DFT results

## Fe1 Pt1 Rh1 V1 [Pmmm, #47], +1% uniaxial strain along [001]
r2SCAN results
remark: doubtful
longest Rh–X distance (X = first-shell neighbor): 2.730 Å
mean transverse normal strain: -0.325 %